Calculated properties

DFT-r2SCAN run on BiZn2ScO6 (R3) finished: ordinary index of refraction no (E ⊥ c) = 2.259, refractive index for light polarized along the c axis = 2.217
DFT-r2SCAN run on CaSc2HfS6 (R3) finished: ordinary index of refraction no (E ⊥ c) = 2.600, refractive index for light polarized along the c axis = 2.621
DFT-r2SCAN run on ordered ZnSe0.5S0.5 (P3m1) finished: ordinary index of refraction no (E ⊥ c) = 2.408, refractive index for light polarized along the c axis = 2.429
DFT-r2SCAN run on Au3P11 (Cm) finished: nb = 3.704, refractive index na (E ∥ a) = 3.731, refractive index nz for z-polarised light = 3.762